DFT results

transition-state theory on HSE06-D3(BJ)//r2SCAN+rVV10 run on amorphous SiO2 with 4.1 OH per nm², reaction [C4H10O3P]* + Ru(PhEt)(Et-chd) → [C4H10O3P]Ru(PhEt)* + Et-chd (Ru(PhEt)(Et-chd) = (1-ethyl-1,4-cyclohexadiene)(ethylbenzene)ruthenium) at a full inhibitor layer of butylphosphonic acid (bound by BuPO3H2 + OH* → PC4H10O3* + H2O; 3.4 per nm²), less one molecule per cell,, 1.45 nm² cell, gas at 10 Pa (remark: not checked against measurements; from a constrained structure, not a true saddle; one patch of a glass that a learned potential made; the constraint may raise the top; the products lie above the transition state; the slab has a lower form; with estimated vibrations) finished: Arrhenius activation energy for reaction from the adsorbed state (250 °C) = 2.64 eV, log10(k/s⁻¹) from the adsorbed state at 250 °C = -12.5, lg of the reactive collision probability at the surface at 250 °C = -22.3